Simulation summary

amorphous InGaZnO4, H atom (neighbours Zn at 1.80 Å (which has 4 O); nearest O at 2.31 and 2.42 Å) with the most spin in its sphere at interstitial H (charge 0; as H on metal; nearest metals Zn at 1.8 Å, Ga at 2.5 Å, Ga at 2.6 Å, Ga at 2.8 Å and Zn at 2.9 Å)
functional: r2SCAN
remark: a learned potential made the glass; the structure isn't a minimum in HSE06; this form is never the stable one in HSE06
net s spin on the atom (in its PAW sphere): 0.278 electrons